We ran r2SCAN on Y4N2Se2S in C2/m, no. 12 and found that its strongest IR peak position is 580 cm⁻¹, its intensity of the strongest infrared line is 3193 km/mol, its sum of IR intensities is 8662 km/mol and its wavenumber of the highest-lying longitudinal polar phonon is 694 cm⁻¹.